Compound & Symmetry & Method & Volume per atom [Å3/atom] \\
\hline
Sn3C2Si & P3m1 & DFT-PBEsol & 18 \\